According to r2SCAN, the (010) face of Nb2ScO6 in No. 14 (4.8 Å thick film) has an E_surf of 1.10 J m⁻². According to r2SCAN, the (11-20) surface of MgHg3ZnTe5 in R3m (9.1 Å film) has an E_surf of 0.19 J m⁻². At the LDA level, the (100) face of SrS3 in No. 113 (10.0 Å thick film) (remark: doubtful: it includes the strain energy of another functional's geometry) shows an E_surf of 0.52 J m⁻². According to PBEsol, the (100) face of In2CuAu6 in No. 136 (8.8 Å thick film) has an E_surf of 0.97 J m⁻². At the HSE06 level, the (010) face of ZnSr2NAs in No. 11 (6.0 Å thick film) shows an E_surf of 0.96 J m⁻². At the PBEsol level, the (11-20) face of Sn3Ag2Au3 in No. 193 (8.2 Å thick film) (remark: doubtful: the cells may differ in a second way, such as a distortion that only some of them made, so their differences needn't come from the stated change) shows an E_surf of 0.63 J m⁻². According to MACE-MPA-0 (machine-learned potential), the (11-20) face of ZnKP in No. 194 (4.0 Å thick film) has an E_surf of 0.44 J m⁻². At the PBEsol level, the (010) face of TiTa4C5 in No. 71 (4.4 Å thick film) shows an E_surf of 2.07 J m⁻². According to PBEsol, the (110) face of SnNiCoZr in No. 216 (8.8 Å thick film) has an E_surf of 1.59 J m⁻². At the PET-OMat-S (machine-learned potential) level, the (10-10) face of MgS in No. 186 (6.9 Å thick film) shows an E_surf of 0.57 J m⁻². At the SOGGA level, the (11-20) surface of BaCaZn2Ge2 in P-3m1 (8.7 Å film) (remark: doubtful: it includes the strain energy of another functional's geometry) shows an E_surf of 0.89 J m⁻². At the r2SCAN+rVV10+SOC level, the (100) face of CuRu4Nb3 in No. 139 (8.8 Å thick film) (remark: doubtful: it includes the strain energy of another functional's geometry) shows an E_surf of 2.82 J m⁻². According to LDA, the (110) surface of Y3Cu2Al in P4/mmm (7.3 Å film) (remark: doubtful: it includes the strain energy of another functional's geometry) has an E_surf of 1.34 J m⁻². At the r2SCAN level, the (010) face of BaSi2 in No. 12 (4.2 Å thick film) shows an E_surf of 0.58 J m⁻². At the PET-OMat-S (machine-learned potential) level, the (010) face of In2Sc3Te6 in No. 12 (12.3 Å thick film) shows an E_surf of 0.51 J m⁻². According to HSE06, the (11-20) face of In2AgSr in No. 166 (9.3 Å thick film) (remark: doubtful: it includes the strain energy of another functional's geometry) has an E_surf of 0.64 J m⁻². According to r2SCAN, the (11-20) face of RhKF6 in No. 148 (11.2 Å thick film) has an E_surf of 0.11 J m⁻². At the PBEsol level, the (110) surface of Ti5Ru4Al in P4/mmm (6.5 Å film) shows an E_surf of 2.54 J m⁻². At the HSE06 level, the (010) surface of KAsF6 in C2/m (11.5 Å film) shows an E_surf of 0.06 J m⁻². At the HSE06 level, the (100) face of TlSe-type InKS2 (15.4 Å thick film) shows an E_surf of 0.19 J m⁻². At the HSE06 level, the (10-10) face of Sn2NiPd in No. 164 (13.9 Å thick film) (remark: doubtful: it includes the strain energy of another functional's geometry) shows an E_surf of 1.06 J m⁻². At the MS-B86bl level, the (100) surface of Pt5Cu4 in I4/mmm (16.1 Å film) (remark: doubtful: it includes the strain energy of another functional's geometry) shows an E_surf of 1.73 J m⁻². At the PBEsol level, the (10-10) face of AlGa2Pt2 in No. 164 (11.0 Å thick film) shows an E_surf of 1.69 J m⁻². According to HSE06, the (110) surface of V2RhPt3 in Pmm2 (8.7 Å film) (remark: doubtful: it includes the strain energy of another functional's geometry) has an E_surf of 2.28 J m⁻². At the PBEsol level, the (101) face of SnBa4P in No. 123 (18.2 Å thick film) shows an E_surf of 0.36 J m⁻². At the PBEsol+SOC level, the (100) face of InPd2Pu2 in No. 127 (11.1 Å thick film) (remark: not the ground state) shows an E_surf of 1.47 J m⁻². At the PBEsol level, the (010) surface of InGa2AlO6 in C2/c (9.0 Å film) shows an E_surf of 1.25 J m⁻². At the HISS level, the (110) surface of Ir3PtGa4 in P4/mmm (10.3 Å film) (remark: doubtful: it includes the strain energy of another functional's geometry) shows an E_surf of 1.81 J m⁻². According to PBEsol, the (100) face of CuAgCaSi2 in No. 119 (4.1 Å thick film) has an E_surf of 1.18 J m⁻². According to HSE06, the (001) surface of Sc2CoSiGe in C2/m (8.3 Å film) (remark: doubtful: it includes the strain energy of another functional's geometry) has an E_surf of 1.30 J m⁻². According to PET-OMAD-S (machine-learned potential), the (010) face of Pt2SrAs2 in No. 14 (6.7 Å thick film) has an E_surf of 0.70 J m⁻². According to HSE06, the (10-11) face of Co6ScGe4Si2 in No. 191 (11.2 Å thick film) (remark: doubtful: it includes the strain energy of another functional's geometry) has an E_surf of 2.06 J m⁻².